First-principles data

When InAl5P2BiAs3 in #1 is calculated with DFT-r2SCAN (remark: doubtful: it includes the strain energy of another functional's geometry), the energy of mixing from InAl5P2Bi4 and InAl5P2As4 in the Cm structure is 12.02 meV/atom.